Formula  Space group  Functional  Remark  Formation energy [eV/atom]
ZnGaAlS3O  #1  MS-PBEl  doubtful: it includes the strain energy of another functional's geometry  -1.11
ScGe2SbSe5  P3m1  SevenNet-l3i5 (machine-learned potential)  doubtful: it includes the strain energy of another functional's geometry  -0.59